First-principles data

BaPbO₂ (P2₁/c, no. 14)
functional: HSE06
calculated band gap: 3.40 eV

NaLiCdSiTe₄ (I4̄, no. 82)
functional: HSE06+D3
calculated band gap: 2.20 eV